Rb4NaVWO4F8 (space group #8), (1 0 0) slab / r²SCAN+rVV10 / E_surf 0.28 J m⁻²
TaNb8C3P5SBr (space group #160), (0001) slab / r²SCAN+D4 / E_surf 0.17 J m⁻²
W3TeS5 (space group #62) / hybrid DFT (HSE06) / calculated E_gap 1.59 eV
ditantalum silicide (Ta2Si) (space group #140) / r²SCAN+rVV10 / E_f -0.62 eV/atom; vs experiment: formation enthalpy = -127 kJ/mol (298 K)
Li6MgTe4 (lithium magnesium telluride) (space group #166), (01-15) slab / band alignment (HSE06, as a correction to r²SCAN+rVV10) / HSE06 min(CBO, VBO) vs. InP -0.77 eV / HSE06 valence band offset (hole barrier) from InP at the most stable surface -0.77 eV / HSE06 conduction band offset relative to InP for the most stable surface 2.27 eV
PtSn2O6 (platinum tin oxide) (space group #136), (2 1 0) slab / r²SCAN+rVV10 (remark: may be polar) / E_surf 1.98 J m⁻²
Mo3ON (space group P-3m1), (10-13) surface / DFT (r2SCAN) / E_surf 2.77 J m⁻²
Sc5O6 (scandium oxide) (space group #12) / DFT (r2SCAN) / bulk modulus B_0 166 GPa
RbLa4InSb2Te2 (space group R-3m), (0001) surface / r²SCAN+rVV10 / vacuum work function 1.06 eV
Cs2NiO2 (cesium nickel oxide) (space group #139) / r²SCAN+rVV10 / mass per unit volume 4.65 g/cm³ / formation energy with respect to competing phases -28 meV atom⁻¹ / cohesive energy (E_coh) 3.78 eV/atom
Zn2AlPN4 (space group Pc), (230) surface / DFT (r2SCAN) (remark: may be polar) / E_surf 1.88 J m⁻²
TbSbTe (space group #129) / r²SCAN+rVV10 / E_f -1.33 eV/atom
LiPb4GdTh6Cl36 (space group #1) / r²SCAN+rVV10 / shear modulus 7 GPa / elastic modulus (E) 19 GPa
Zr3Ta6PbSnC7 (space group #156) / DFT (r2SCAN) / area-weighted mean surface energy from the Wulff construction 0.60 J m⁻² / Wulff area fraction of the main facet family 79 % / equilibrium morphology flatness 6.98 / formation energy of a 5 nm nanoparticle -0.543 eV/atom
Cs3Pd3In4Ga intermetallic (space group #187) / r²SCAN+rVV10 / mass per unit volume 4.57 g/cm³ / formation energy with respect to competing phases 113 meV atom⁻¹ / cohesive energy (E_coh) 2.98 eV/atom / N(E_F) 0.49 per eV per atom
vanadium dioxyfluoride (VO2F) (space group #13) / r²SCAN+rVV10 / average volume per atom 14.8 Å^3/atom